| formula | space group | case | functional | remark | result |
|---|---|---|---|---|---|
| ordered W0.5Mo0.5Te2 | - | free-standing 2D crystal, under an in-plane biaxial strain of +2.4% | PBEsol | doubtful | DOS within ~0.2 eV of EF 0.174 states/eV per atom |
| Pd3Au3Sb2 | #166 | - | rev-vdW-DF2 | - | DOS within ~0.2 eV of EF 0.358 states/eV per atom |
| NbWSe3Te | #156 | [1-100] axis strained uniaxially by -1% | r2SCAN+D3(BJ) | - | DOS within ~0.2 eV of EF 0.523 states/eV per atom; strain energy per atom 1.078 meV atom⁻¹; longitudinal stress in uniaxial tension (+) or compression (−) -1.481 GPa |
| VWCN | #156 | - | PBEsol | - | DOS within ~0.2 eV of EF 0.206 states/eV per atom; average band velocity magnitude at EF 2.757 10⁵ m/s; ħω_p (directional average) 2.144 eV; Drude ħω_p (ab-plane component) 2.209 eV; ωp ∥ c 2.009 eV; orientationally averaged ρλ figure of merit 32.11 10⁻¹⁶ Ω m² |
| NbSe2 | - | sheet, -2.4% biaxial strain in its plane | PBE | - | DOS within ~0.2 eV of EF 0.890 states/eV per atom; strain energy per atom 16.37 meV atom⁻¹; average in-plane stress (tensile positive) -3.114 N/m |
| IrCo2Al | #123 | - | LDA | - | DOS within ~0.2 eV of EF 1.146 states/eV per atom; average band velocity magnitude at EF 2.393 10⁵ m/s; near-EF spin polarization 10.63 %; maximum atom-resolved spin moment 0.893 Bohr magnetons |
| Ti2MoS4Se2 | - | sheet, on the lattice of W2MoS4Se2 | PBEsol | - | DOS within ~0.2 eV of EF 0.593 states/eV per atom |
| ordered Ta0.5Nb0.5C | #166 | under biaxial strain of +1.2% in the (0001) plane | PBE | - | DOS within ~0.2 eV of EF 0.356 states/eV per atom; average band velocity magnitude at EF 7.129 10⁵ m/s; strain energy per atom 5.903 meV atom⁻¹; average in-plane normal stress (+ tensile, − compressive) 6.937 GPa |
| EuGe2-type CaSi2 | - | - | PBEsol | - | DOS within ~0.2 eV of EF 0.203 states/eV per atom; average band velocity magnitude at EF 6.557 10⁵ m/s |
| Ta2VC3 | #164 | [0001] axis strained uniaxially by -1.6% | optB88-vdW | - | DOS within ~0.2 eV of EF 0.416 states/eV per atom |
| body-centered cubic Ag | - | - | WC | - | DOS within ~0.2 eV of EF 0.278 states/eV per atom; average band velocity magnitude at EF 13.93 10⁵ m/s; C11 115.5 GPa; C12 123.2 GPa; C44 74.04 GPa |
| tetragonal BaFe2As2 | #139 | [001] axis strained uniaxially by -1.6% | PBEsol | - | DOS within ~0.2 eV of EF 0.587 states/eV per atom; strain energy per atom 0.717 meV atom⁻¹; longitudinal stress in uniaxial tension (+) or compression (−) -0.899 GPa |
| MnCoAgSn | #216 | - | SCAN | - | DOS within ~0.2 eV of EF 0.362 states/eV per atom; average band velocity magnitude at EF 6.451 10⁵ m/s; near-EF spin polarization -37.33 %; maximum atom-resolved spin moment 4.009 Bohr magnetons |
| Ta2CN | #187 | under uniaxial strain of +2.4% in the [0001] direction, other dimensions fixed | PBEsol | - | DOS within ~0.2 eV of EF 0.547 states/eV per atom; average band velocity magnitude at EF 3.744 10⁵ m/s |
| ordered PtGe0.25Si0.75 | #160 | - | PBE | - | DOS within ~0.2 eV of EF 0.216 states/eV per atom |
| LiPt4Au2Cd | #47 | - | PBE | - | DOS within ~0.2 eV of EF 0.485 states/eV per atom; G_VRH 41.50 GPa; Hill Young's modulus EH 114.2 GPa |